{"compound": "YKSiS4", "space_group": "P2_1", "method": "r²SCAN", "density [g/cm³]": 2.67, "energy above competing phases [meV/atom]": 10, "cohesive energy [eV/atom]": 4.70}
{"compound": "LiCa", "space_group": "Pm-3m", "method": "PBEsol", "density [g/cm³]": 1.28, "states at Fermi level [per eV per atom]": 0.93}
{"compound": "LuOs2AlC", "space_group": "Cmcm", "method": "r²SCAN", "density [g/cm³]": 12.79, "energy above competing phases [meV/atom]": 100, "cohesive energy [eV/atom]": 6.71, "states at Fermi level [per eV per atom]": 0.82}
{"compound": "Ni2MoAs3", "space_group": "P-6m2", "method": "r²SCAN", "density [g/cm³]": 8.17, "energy above competing phases [meV/atom]": 11, "cohesive energy [eV/atom]": 4.22, "states at Fermi level [per eV per atom]": 0.37}
{"compound": "InPt5P", "space_group": "P4/mmm", "method": "r²SCAN", "density [g/cm³]": 16.88, "energy above competing phases [meV/atom]": -26, "cohesive energy [eV/atom]": 5.39, "states at Fermi level [per eV per atom]": 0.18}
{"compound": "RhEuSr3O6", "space_group": "R-3c", "method": "r²SCAN", "density [g/cm³]": 6.42, "energy above competing phases [meV/atom]": -50, "cohesive energy [eV/atom]": 5.38}
{"compound": "Th5La2Si12", "space_group": "P6/mmm", "method": "r2SCAN+rVV10", "density [g/cm³]": 7.10, "cohesive energy [eV/atom]": 5.78, "states at Fermi level [per eV per atom]": 0.61}
{"compound": "anti-Ruddlesden–Popper Ca4As2O", "space_group": "I4/mmm", "method": "r²SCAN", "density [g/cm³]": 3.42}
{"compound": "Mg3Lu", "space_group": "P4/nmm", "method": "r²SCAN", "density [g/cm³]": 4.27, "energy above competing phases [meV/atom]": 12, "cohesive energy [eV/atom]": 2.39, "states at Fermi level [per eV per atom]": 0.36}
{"compound": "LuPaO4", "space_group": "P4/mmm", "method": "r²SCAN", "density [g/cm³]": 10.33, "cohesive energy [eV/atom]": 7.62}
{"compound": "rock salt ScSb", "space_group": "Fm-3m", "method": "r2SCAN+rVV10", "density [g/cm³]": 5.50, "cohesive energy [eV/atom]": 4.64, "states at Fermi level [per eV per atom]": 0.15, "expt.": "cohesive energy = 774 kJ/mol (heats of formation)"}
{"compound": "RhTmSi3", "space_group": "I4mm", "method": "r²SCAN", "density [g/cm³]": 7.16, "energy above competing phases [meV/atom]": 35, "states at Fermi level [per eV per atom]": 0.27}
{"compound": "TiLi4S4", "space_group": "I-4", "system": "non-spin-polarized", "method": "r2SCAN+rVV10", "density [g/cm³]": 1.90, "cohesive energy [eV/atom]": 4.08}
{"compound": "BeCu2SiSe4", "space_group": "I-42m", "method": "r²SCAN", "density [g/cm³]": 5.06, "energy above competing phases [meV/atom]": 37, "cohesive energy [eV/atom]": 3.77}
{"compound": "MgSi2B2O8", "space_group": "Pnma", "method": "r²SCAN", "density [g/cm³]": 3.01, "cohesive energy [eV/atom]": 6.38}
{"compound": "Nb4Sr2Ba3O15", "space_group": "P-3m1", "method": "r²SCAN", "density [g/cm³]": 5.92, "energy above competing phases [meV/atom]": 2, "cohesive energy [eV/atom]": 6.46}